hexagonal In₂CuPtTi₂ [P6̄m2]; r²SCAN; DOS within ~0.2 eV of EF: 0.748 states/eV per atom; direction-averaged ωp: 4.282 eV; basal-plane Drude plasma energy ħω_p: 2.820 eV; ħω_p,c: 6.252 eV; ρ × λ (directional average): 10.79 10⁻¹⁶ Ω m²; basal-plane ρλ: 22.80 10⁻¹⁶ Ω m²
BaPt2In2 [I4/mmm]; HSE12; DOS within ~0.2 eV of EF: 0.458 states/eV per atom
orthorhombic NbInO₄ [Pnc2], +2.4% biaxial strain in the (001) plane; GGA-PBEsol; lowest optical phonon frequency at Γ (imaginary shown as negative): 117.7 cm-1; average ε∞: 5.481; zero-frequency electronic refractive index (directional average): 2.341
SrAl [Cmcm]; GGA-PBEsol; calculated band-gap energy: 0.00 eV
tetragonal ZnZr₂Mg₂ [I4/mmm]; HSE06; calculated band-gap energy: 0.00 eV
orthorhombic AlAuInSc [Pmmm], on the lattice of ScInGaAl; r²SCAN (remark: without LO-TO splitting); highest phonon wavenumber at q = 0 (without LO–TO splitting): 288 cm-1
orthorhombic ordered CaTe₀.₂Se₀.₈ [Immm], at 1.5 GPa; HSE06; calculated smallest direct gap: 2.715 eV
tetragonal InSc₂YN [P4/mmm], +1.5% uniaxial strain along [110]; r²SCAN; unit-cell edge length a: 4.533 Å; unit-cell edge length c: 4.737 Å; mass density: 5.250 g/cc; average nearest-neighbor distance: 2.469 Å; minimum first-shell distance around N: 2.266 Å; maximum first-shell bond length around nitrogen: 2.368 Å
trigonal AlSiP [P3m1], -4.5% uniaxial strain along [0001], other dimensions held; HSE06; calculated band-gap energy: 1.32 eV
LiNbO3-type ZnGeO₃, +1.8% shear strain between [1-100] and [11-20]; r²SCAN; lowest optical phonon frequency at Γ (imaginary shown as negative): 125.8 cm-1; average ε∞: 4.294; zero-frequency electronic refractive index (directional average): 2.072
Cs4ZnP2 [R-3m], -1.6% biaxial strain in the (0001) plane; r²SCAN; ε(0): 8.6
tetragonal Mg₂Li₂SbAs [P4mm]; HSE06; E_f: -0.65 eV per atom
ZnSiN2 [I-42d], +1% biaxial strain in the (001) plane; PBEsol on HSE06 bands + spin-orbit coupling (remark: doubtful: the result may have an error that comes from the set-up or the analysis); μp at 300 K (isotropic average): 40.84 cm²/(V s); hole mobility at 300 K averaged over directions in the strained plane: 42.54 cm²/(V s); hole mobility μh normal to the plane of strain at 300 K: 37.43 cm²/(V s)
tetragonal W₂C [I4/mcm]; HSE12s; lowest optical phonon frequency at Γ (imaginary shown as negative): 109.7 cm-1
tetragonal Sc₂O₂BrI [P4mm]; r2SCAN+D3(BJ); calculated smallest direct gap: 3.079 eV
monoclinic ScGaLi₂O₄ [P2/m]; LDA (remark: doubtful: it includes the strain energy of another functional's geometry); E_f: -2.79 eV per atom
HfSi2O6 [Cm]; MACE-MPA-0 (machine-learned potential); bulk modulus B0: 182 GPa
cubic Hf₄Ge₃C [Pm3̄m]; PET-OMAD-S (machine-learned potential); elastic-constant Debye temperature TD: 339.0 K
cubic PtPdCa₂ [Fm3̄m]; r²SCAN; mass density: 7.539 g/cc; average nearest-neighbor distance: 3.011 Å; unit-cell edge length a: 6.954 Å; Pt-site bond length averaged over the 8 nearest neighbours: 3.011 Å
orthorhombic Pd₅Mg [Cmmm]; GGA-PBEsol; E_f: -0.33 eV per atom
YLuO2H2 [P-4m2], on the lattice of LaYO2H2; LDA; calculated smallest direct gap: 3.556 eV
trigonal La₂O₂Te [P3̄m1]; TM; E_f: -3.01 eV per atom
tetragonal GaInCu₂Se₄ [I4̄2m]; r2SCAN+SOC; E_f: -0.56 eV per atom
CdI2-type HfTe₂; HSE06+D3(BJ); V/N: 28.1 Å³ per atom
Ta2RuAl [Immm]; GGA-PBEsol; lowest optical phonon frequency at Γ (imaginary shown as negative): 127.6 cm-1; λe-ph: 0.494; 300 K electron mean free path: 5.117 nm
orthorhombic CuNiRhHf [Pmmm], +1.6% biaxial strain in the (001) plane; r²SCAN; unit-cell edge length a: 3.654 Å; b-axis lattice constant: 3.948 Å; unit-cell edge length c: 3.885 Å; mass density: 11.96 g/cc; average nearest-neighbor distance: 2.667 Å; minimum first-shell distance around Cu: 2.667 Å
tetragonal Al₆VHf [P4/mmm]; LDA; E_f: -0.34 eV per atom
orthorhombic Cd₂SnTe₃ [Ama2]; PET-OMat-S (machine-learned potential); polycrystalline shear modulus in the Voigt-Reuss-Hill approximation: 19.81 GPa; E_VRH: 51.51 GPa; isotropic Poisson ratio (VRH): 0.300; polycrystalline P-wave velocity: 3.220 km s⁻¹; isotropic aggregate VS: 1.722 km s⁻¹; elastic-constant Debye temperature TD: 184.1 K
rhombohedral Rh₂Ba₂Si [R3̄m]; r²SCAN; E_f: -0.58 eV per atom
monoclinic ordered Mg₀.₅Zn₀.₅O [C2/m], -2% uniaxial strain along [010]; r²SCAN; unit-cell edge length a: 9.976 Å; b-axis lattice constant: 2.938 Å; unit-cell edge length c: 5.216 Å; mass density: 5.364 g/cc; average nearest-neighbor distance: 2.096 Å; minimum first-shell distance around Mg: 2.081 Å
hexagonal CdS, +1% biaxial strain in the (11-20) plane; HSE06; calculated smallest direct gap: 2.067 eV [lab value: unstrained CdS (P63mc): band gap = 2.4 eV (295 K)]
tetragonal LaAgF₄ [P4/mmm]; GGA-PBEsol; V/N: 15.6 Å³ per atom